First-principles data

With r2SCAN+U, we obtain for La2NiO6Sn (R-3, no. 148) a density of 7.12 g/cm3.
Calculations on Bi3RhO7 (C2221) with DFT (r2SCAN) yield a density of 9.23 g/cm3.
Calculations on AlNi4Si2 (P2_1/m, no. 11) with DFT (r2SCAN) yield a density of 6.56 g/cm3.
Calculations on B3H12NaZn (P2_1/c, no. 14) with DFT (r2SCAN) yield a density of 1.36 g/cm3.
With DFT (r2SCAN), we obtain for tungsten(VI) oxide (WO3) (P-42_1m, no. 113) a density of 6.90 g/cm3. As measured, WO3 (P21/c) has a density of 7.16 g/cm³ (crystalline, approximate).
With DFT (r2SCAN), we obtain for Zr3Mo (P4/mmm) (remark: elastically unstable) a density of 7.33 g/cm3.
Calculations on BaF6S (C2, no. 5) with DFT (r2SCAN) (remark: elastically unstable) yield a density of 3.90 g/cm3.
Calculations on Ba2Pd4Sb3Zn (P-4m2, no. 115) with DFT (r2SCAN) yield a density of 7.95 g/cm3.
Calculations on V3Mn2Al (P4mm) with DFT (r2SCAN) yield a density of 5.94 g/cm3.
Calculations on Ga3N2Y7 (Cmmm, no. 65) with DFT (r2SCAN) (remark: elastically unstable) yield a density of 5.44 g/cm3.
Calculations on AgGeO5Sn (C2/c, no. 15) with DFT (r2SCAN) yield a density of 6.25 g/cm3.
With r2SCAN+U, we obtain for Ag3Mn4O12Sr (Im-3, no. 204) a density of 6.43 g/cm3.
With DFT (r2SCAN), we obtain for MgPdZn6 (C2/m, no. 12) (remark: elastically unstable) a density of 7.12 g/cm3.
With r2SCAN+U+rVV10, we obtain for Br6NaO2W2 (Imm2, no. 44) a density of 5.61 g/cm3.
Calculations on MgS4ScTi (Imma, no. 74) with DFT (r2SCAN) yield a density of 2.80 g/cm3.
Calculations on BaCa2Y (P4/mmm, no. 123) with DFT (r2SCAN) yield a density of 2.85 g/cm3.
With DFT (r2SCAN), we obtain for O6RuSr2Ta (C2/m, no. 12) a density of 7.30 g/cm3.
With r2SCAN+rVV10, we obtain for C6H14Cl2Na2O9S2 (C2/c) a density of 1.85 g/cm3.
Calculations on CuIr3Sb4Sr2 (P-4m2, no. 115) with DFT (r2SCAN) yield a density of 9.69 g/cm3.
Calculations on O14P4Rb2Zn3 (P2_1, no. 4) with DFT (r2SCAN) yield a density of 3.44 g/cm3.
With DFT (r2SCAN), we obtain for Co2Ga3Hf3Ir (P-62m, no. 189) a density of 12.4 g/cm3.
With DFT (r2SCAN), we obtain for In4Sn4Sr3 (Immm, no. 71) (remark: elastically unstable) a density of 5.84 g/cm3.
Calculations on Co3Ge4La2Zn (P-4m2, no. 115) with DFT (r2SCAN) yield a density of 7.61 g/cm3.
Calculations on Ag3F8Ir (C2, no. 5) with DFT (r2SCAN) yield a density of 6.25 g/cm3.